Compound & Space group & Method & Calculated excess of the least direct gap over the band gap by DD-RSH-CAM [eV] \\
\hline
Ag$_{2}$HfTeO$_{6}$ & R3 & DD-RSH-CAM with spin-orbit coupling & 0.05 \\
Sb$_{2}$F$_{7}$ & P2$_{1}$/m & DD-RSH-CAM with spin-orbit coupling & 0.03 \\